DFT results

wurtzite GaN (space group P63mc), Nb on Ga's site, charge +1, spin 1/2, about C1 symmetry, nucleus: Ga with 4 N at 1.93 to 1.96 Å, 3.28 Å from the atom with the most spin, the lower in isotropic coupling's size of 2 such
functional: r²SCAN on HSE06 geometries
quadrupole coupling eQVzz/h of ⁶⁹Ga: 10.2 MHz
net spin on the atom (in its Voronoi cell): 0.011 electrons

β-Ga2O3 (space group C2/m), Zn_Ga-Li_i associate, charge +2, spin 1, on the Ga site with 4 O at a mean 1.84 Å, about Cs symmetry, nucleus: Ga with 6 O at 1.92 to 2.06 Å, 2.02 Å from the atom with the most spin, mean of 2 alike
functional: hybrid DFT (HSE06)
quadrupole coupling eQVzz/h of ⁶⁹Ga: 12.1 MHz
field-gradient asymmetry η: 0.41
net spin on the atom (in its Voronoi cell): -0.006 electrons
net s spin on the atom (in its PAW sphere): -0.003 electrons
net p spin on the atom (in its PAW sphere): -0.006 electrons